Q: What does TM give for the (110) tetragonal AuHfPd2 surface (space group P4/mmm) (9.7 Å thick layer) (remark: doubtful: it includes the strain energy of another functional's geometry)?
A: The E_surf is 1.68 J m⁻².

Q: What does DFT-r2SCAN give for the (110) tetragonal Ir5W4Zn surface (space group P4/mmm) (7.8 Å thick layer)?
A: The E_surf is 3.43 J m⁻².

Task: estimate the BEEF-vdW result for the (100) surface of LaCo2Ga5 (space group Immm) (9.9 Å film) (remark: doubtful: it includes the strain energy of another functional's geometry).
Answer: E_surf 1.20 J m⁻²

Task: estimate the DFT-HSE06 result for the (001) monoclinic S4SnV surface (space group P21/c) (12.4 Å thick layer) (remark: doubtful: it includes the strain energy of another functional's geometry).
Answer: E_surf 0.13 J m⁻²

Task: estimate the DFT-PBEsol result for the (11-20) trigonal ordered In0.5Al1.5NP surface (space group P3m1) (3.5 Å thick layer).
Answer: E_surf 0.30 J m⁻²

Task: estimate the DFT-PBEsol result for the (001) surface of RhPt3In (space group Cmcm) (3.9 Å film).
Answer: E_surf 1.95 J m⁻²

Task: estimate the PET-OMat-S (machine-learned potential) result for the (100) orthorhombic Al2AuGaLa surface (space group Imm2) (4.3 Å thick layer).
Answer: E_surf 1.05 J m⁻²

Task: estimate the DFT (LDA) result for the (010) orthorhombic Al2GaRu3 surface (space group Cmmm) (6.3 Å thick layer) (remark: doubtful: it includes the strain energy of another functional's geometry).
Answer: E_surf 2.66 J m⁻²

Task: estimate the DFT-PBEsol result for the (100) surface of Ti5Pd (space group Cmmm) (6.6 Å film).
Answer: E_surf 1.99 J m⁻²

Q: What does PET-OMat-S (machine-learned potential) give for the (100) monoclinic Au3Cu7 surface (space group C2/m) (6.6 Å thick layer)?
A: The E_surf is 1.33 J m⁻².

Task: estimate the PET-OMat-S (machine-learned potential) result for the (0001) D024 Pt3Ti surface (space group P63/mmc) (4.5 Å thick layer).
Answer: E_surf 1.55 J m⁻²

Task: estimate the r2SCAN+D3(BJ)-ATM result for the (10-10) trigonal In2N3Sc surface (space group P-3m1) (5.6 Å thick layer).
Answer: E_surf 2.87 J m⁻²

Q: What does DFT-HSE06 give for the (001) tetragonal Ge2NbSc2Ti surface (space group P-4m2) (22.0 Å thick layer) (remark: doubtful: it includes the strain energy of another functional's geometry)?
A: The E_surf is 1.02 J m⁻².

Q: What does HSEsol give for the (110) cubic BaNiSb surface (space group P213) (9.7 Å thick layer) (remark: doubtful: it includes the strain energy of another functional's geometry)?
A: The E_surf is 0.67 J m⁻².

Q: What does DFT-r2SCAN give for the (010) surface of Bi2Se2Te (space group Immm) (8.7 Å film)?
A: The E_surf is 0.24 J m⁻².

Task: estimate the PET-OMat-S (machine-learned potential) result for the (110) M-yttrium tantalate surface (space group C2/c) (9.5 Å thick layer).
Answer: E_surf 1.02 J m⁻²

Task: estimate the PET-OMat-S (machine-learned potential) result for the (11-20) trigonal Cs2FeH6Na surface (space group P-3m1) (12.3 Å thick layer).
Answer: E_surf 0.19 J m⁻²

Q: What does GAM give for the (100) surface of LaCoIrGe2 (space group I-4m2) (4.1 Å film) (remark: doubtful: it includes the strain energy of another functional's geometry)?
A: The E_surf is 1.11 J m⁻².

Q: What does EAM (force field) give for the (110) tetragonal AgCu7 surface (space group P4/mmm) (9.2 Å thick layer)?
A: The E_surf is 1.22 J m⁻².

Q: What does DFT-PBEsol give for the (010) monoclinic Ag6Ga5Zn surface (space group C2/m) (4.4 Å thick layer)?
A: The E_surf is 0.99 J m⁻².

Task: estimate the DFT-PBEsol result for the (010) monoclinic CFe2Sc2Sn2 surface (space group C2/m) (6.7 Å thick layer).
Answer: E_surf 1.66 J m⁻²

Q: What does DFT-r2SCAN give for the (100) tetragonal PtTa4 surface (space group I4/m) (7.1 Å thick layer)?
A: The E_surf is 2.60 J m⁻².

Q: What does BEEF-vdW give for the (010) orthorhombic TiZn6Zr5 surface (space group Cmmm) (6.9 Å thick layer) (remark: doubtful: it includes the strain energy of another functional's geometry)?
A: The E_surf is 1.71 J m⁻².

Q: What does optB88-vdW give for the (100) orthorhombic Ag3Au3Mg2 surface (space group Immm) (9.6 Å thick layer) (remark: doubtful: it includes the strain energy of another functional's geometry)?
A: The E_surf is 0.91 J m⁻².